In2GaAsSb2 (P3m1, No. 156), under biaxial strain of -1.5% in the (0001) plane by SG4 -> strain energy E_s 4.475 meV/atom, half-trace of the in-plane stress tensor (compression negative) -1.583 GPa
Ruddlesden-Popper Ba2ZrO4 (I4/mmm), at 3 GPa by PBEsol -> lowest q = 0 optical phonon frequency ν_opt (minus sign if imaginary) 85.56 cm-1, average ε_∞ 4.587, n_avg (long-wavelength limit, mean over directions) 2.142, linear birefringence (e-ray index minus o-ray index) 0.041
VMoSe2Te2 (P-6m2) by r²SCAN+rVV10 -> lowest q = 0 optical phonon frequency ν_opt (minus sign if imaginary) 24.17 cm-1
ordered RaZr0.5Ti0.5O3 (Fm-3m, No. 225) by PET-MAD-S 1.6 (machine-learned potential) -> G_H 91.50 GPa, E_VRH 226.7 GPa, highest zone-center phonon frequency of the computed cell 637.4 cm-1, Poisson's ratio (Hill) 0.239, speed of sound (longitudinal, polycrystalline) 5.805 km s⁻¹, polycrystalline transverse sound velocity 3.402 km s⁻¹
InB4N5 (Imm2, No. 44) by PBEsol -> polycrystalline transverse sound velocity 6.461 km s⁻¹, Debye temperature Θ_D from the average sound velocity 1096 K
Cs2CaCl4 (I4/mmm, No. 139) by PBEsol -> average volume per atom 34.5 Å^3/atom
ScAgSiSn (Pmmm) by HSE06 -> average volume per atom 19.2 Å^3/atom
ordered Mo0.25W0.75O3 (Cm, No. 8) by PET-MAD-S 1.6 (machine-learned potential) -> average volume per atom 14.0 Å^3/atom
Mg3CuAl3Si2 (P-62m, No. 189) by rSCAN (remark: doubtful: it includes the strain energy of another functional's geometry) -> E_f -0.16 eV/atom
BaSr2Mg2O5 (C2/m) by r2SCAN -> average volume per atom 14.9 Å^3/atom
Ir2InSn (P4/mmm, No. 123) by r2SCAN -> calculated VBM–CBM gap 0.00 eV
MoNi (Pmma, No. 51), [001], [100] shear strain component = +6.75% by revTPSS -> electronic density of states near the Fermi level (within about 0.2 eV) 0.902 states/eV per atom, average band velocity magnitude at E_F 3.199 10⁵ m/s